DFT results

* adsorbate-free Mo (110) facet, surface Mo atom (bonded to 10 Mo, and to S of the adsorbate; level with the adsorbate-free surface's top heavy atom; one of 3 alike) beside reacted COS (split into CO (on Mo) and S (on Mo)), coverage 0.89 × 10¹⁴ cm⁻²: PBEsol ΔSCF on r2SCAN+rVV10 geometries (remark: its lab check passed, but had no case like this; other products may be lower) binding energy of the Mo 3d5/2 photoemission line (zero at the Fermi level, calibrated using one measured line) 227.79 eV, Mo 3d5/2 BE shift from the substrate signal -0.11 eV